With r2SCAN, we obtain for SrCuScTeS2 in Cmcm a Cu–S nearest-neighbor distance of 2.29 Å, a Cu–Te nearest-neighbor distance of 2.57 Å, a Sc–S nearest-neighbor distance of 2.64 Å and a Sr–S nearest-neighbor distance of 3.03 Å.
With r2SCAN, we obtain for cesium copper fluoride (CsCuF6) in R-3m a Cs 5p electron count per atom (filled states) of 5.9, a mean energy of the filled cesium 5p states measured from the valence band edge of -3.40 eV, a Cu 3d electron count per atom (filled states) of 8.4, a mean energy of the filled copper 3d states measured from the valence band edge of -5.05 eV, a F 2p electron count per atom (filled states) of 5.5 and a mean energy of the filled fluorine 2p states measured from the valence band edge of -1.43 eV.
With r2SCAN, we obtain for intermetallic YMgCuIn in F-43m an unscreened plasma frequency of 5.29 eV, an rms electron group velocity at E_F of 8.50 ×10⁵ m/s and an interconnect figure of merit ρλ of 15.0 ×10⁻¹⁶ Ω m².
Calculations on Sr2Bi2O2Te3 in C2/m with r2SCAN+rVV10 shifted to the HSE06 gap yield a long-wavelength refractive index of 3.49, an electronic contribution to the dielectric constant of 12.2, an index of refraction at 589 nm of 5.24, a Δn(λ → ∞) of 1.363, a birefringence Δn at 589 nm of 3.416 and a direct optical absorption onset E_onset at 1 μm⁻¹ of 1.74 eV.